{"compound": "CrNb4S4", "space_group": "I4/m", "system": "(310) surface", "method": "DFT-r2SCAN", "work function [eV]": 3.8}